Simulation summary

Task: estimate the r2SCAN+rVV10 result for Au2NiF12 (space group R-3).
Answer: density 6.09 g/cm³, energy above competing phases -35 meV/atom and cohesive energy 2.84 eV/atom

Q: What does r2SCAN meta-GGA give for ZrAgRbS3 (space group Cmcm)?
A: The electronic permittivity by r2SCAN is 6.60.